Simulation summary

Compound, Symmetry, System, Method, Remark, Result
adsorbate-free W(110), -, "reaction O2 → O* + O* (dissociative adsorption), 1.13 nm² simulation cell", r2SCAN+rVV10, this method missed its lab check on barriers; no saddle was found, reaction barrier referenced to the starting point of the path 0.00 eV
c-[C(CH₃)(NCH₃)N(CH₃)SiH]* → SiHC(CH₃)(NCH₃)₂* on Ni(111), -, -, rev-vdW-DF2, "this method missed its lab check; only an estimate, as no saddle converged; further bonds break past the saddle", activation energy from the adsorbed reactant 1.73 eV
the reaction Ru(C2H5)Cp(CO)2* + H* → Ru(C2H5)(CO)2* + CpH* on Ru(10-11), -, -, harmonic transition-state theory on optB88-vdW//rev-vdW-DF2, "the same calculation in rev-vdW-DF2 missed its lab check on barriers; the saddle is only one stage's, and another may be higher; DFT didn't follow the whole path", "log10 of the site-normalized forward rate constant in s⁻¹ at unit coverages, 200 °C 4.6; log10 of the site-normalized forward rate constant in s⁻¹ at unit coverages, 300 °C 6.2; log10 of the site-normalized forward rate constant in s⁻¹ at unit coverages, 400 °C 7.3; log10 of the backward rate constant in site⁻¹ s⁻¹ at 300 °C and unit coverages -0.9"
bare TiN (100) substrate, -, "surface N atom (bonded to 5 Ti, and to Si of the adsorbate; 0.3 Å above the adsorbate-free surface's top heavy atom) beside the adsorbed product of the step SiMe3(NHSiMe3) → SiMe3* + NHSiMe3*, adsorbate coverage of 0.86 per nm²", r2SCAN on r2SCAN+rVV10 geometries, the program warned about the relaxation's electronic state; the product may have lower forms, "Bader effective charge of nitrogen in the ground state -2.09 e; Bader charge on core-ionised N, counting the hole's positive charge -1.66 e"
titanium silicide TiSi, Pnma, copper replacing titanium, RPBE on r2SCAN geometries, not checked against measurements, dissolution energy of Cu with elemental bulk Cu and Ti as reference states 2.76 eV
substitutional Mg on the Si site at the Si-terminated CoSi₂(111)/β-Si₃N₄(0001) coincidence interface, -, "most open Si site, solute density 1/0.49 nm⁻², coincidence cell 4:1, twist 0°, ε(Si₃N₄) = -1.2%, -1.2%", r2SCAN, "not checked against measurements; an idealized interface, with no sites tried inside the Si3N4; depends on the coverage, as the cell is narrow", segregation energy relative to a substitutional site in bulk CoSi₂ (negative = favorable segregation) 0.02 eV
Al(CH₃)₃ adsorbed on Mo(321) already carrying 3.0 (CH₃)₃CN adsorbates per square nanometre, -, periodic surface cell of 1.67 square nanometres, rev-vdW-DF2, it may split as it lands; the layer has a lower arrangement that the search missed; the search may have missed a lower arrangement of the layer, net QTAIM charge on the adsorbate -0.16 e; Δφ on adsorption 0.09 eV; wavenumber of the stiffest harmonic adsorbate mode 3039 cm-1
"GaN(10-10) with all top-layer Ga capped by one F and all top-layer N by one H, plus 4.1 adsorbed HF per nm²", -, "removal of one surface atom as NH3(g), in-plane supercell area: 0.99 nm2", r2SCAN+rVV10, "not checked against measurements; a rebuilt layer, which a real surface needn't reach; an upper bound", "E_rem, lowest value among the sites found, any ligands sourced from the surface 3.83 eV"